First-principles data

Q: What does BEEF-vdW give for Ge1 In2 Na2 Se6 in Cc, No. 9?
A: The calculated minimum direct energy gap is 1.43 eV.
Experiment gives it a band gap of 2.47 eV (monoclinic).

Q: What does DFT-PBEsol give for Li2WO3(TeO3) in P21/c?
A: The calculated minimum direct energy gap is 3.44 eV.